{"formula": "CHCHC* → CCHC* + H* on Rh(111) already carrying 4.0 × 10¹⁴ C adatoms/cm²", "case": "simulation cell of 1.01 nm² in the surface plane", "xc": "rev-vdW-DF2", "remark": "the layer rearranges into a higher form than its reference, and a lower one may exist", "d_TS(C-H), breaking bond [angstrom]": 1.64, "imaginary frequency of the transition state (magnitude, rigid slab) [cm-1]": 802, "net Bader charge of the adsorbate at the transition state [e]": -0.49, "zero-point energy contribution to the forward activation barrier [eV]": -0.14}
{"formula": "an adlayer of atomic N on Al-terminated Al3Ti(110)", "case": "1.4 nm² cell", "xc": "optB88-vdW//rev-vdW-DF2", "remark": "not checked against measurements; the surface itself rearranges; may be far too high, as forms that rebuild the surface were set aside", "E_f per adsorbate at 12.9 nm⁻² (average, referenced to N₂(g)) [eV]": -1.77, "E_f per adsorbate at 15.0 nm⁻² (average, referenced to N₂(g)) [eV]": -1.69}